Simulation summary

| Crystal | Symmetry | Case | Theory | Remark | Result |
|---|---|---|---|---|---|
| monoclinic HfN<sub>6</sub>Na<sub>2</sub>Zr<sub>3</sub> | #8 | - | optB88-vdW | doubtful | hole mass (harmonic mean over directions) 0.486 m_e |
| Sc2FeRu | P4/mmm | - | DFT (r2SCAN) | doubtful | volume 16.5 Å³/atom |
| trigonal C<sub>5</sub>HfSi<sub>2</sub>W<sub>2</sub> | #156 | - | SCAN+rVV10 | - | energy of formation 0.25 eV/atom |
| tetragonal GeLaPRu<sub>2</sub> | #107 | -1% (001) biaxial strain | vdW-DF-C09 | - | theoretical band gap 0.00 eV |
| tetragonal ZnZr | #123 | - | DFT (r2SCAN) | - | density 7.086 g/cm³; mean distance to the nearest neighbour 2.878 Å; lattice constant a 3.324 Å; lattice constant c 3.322 Å; mean distance from the Zn site to its 12 nearest neighbours 3.026 Å |
| BaSrCdB2O6 | Cm | - | vdW-DF-C09 | - | theoretical smallest direct gap 3.151 eV |
| cubic CGa<sub>2</sub>Sc<sub>6</sub> | #225 | - | DFT (r2SCAN) | without LO-TO splitting | top optical phonon 545 cm-1 |
| H3F2 | P1 | at 6 GPa | vdW-DF-cx | - | volume 7.6 Å³/atom |
| trigonal S<sub>2</sub>SeSnZn<sub>2</sub> | #156 | - | DFT (r2SCAN) | - | energy of formation -0.62 eV/atom |
| cubic AgAuInMg | #216 | fixed MgIrAgIn cell | AM05 | - | theoretical band gap 0.00 eV |
| Na2Al2S3Te | C2 | - | DFT-LDA | - | volume 23.6 Å³/atom |
| tetragonal AgAl<sub>7</sub>Y<sub>2</sub> | #115 | - | WC | - | theoretical band gap 0.00 eV |